half-Heusler RuNbSb by r²SCAN -> share of the lattice thermal conductivity in r2SCAN at 300 K that is left in grains of 50 nm 44 %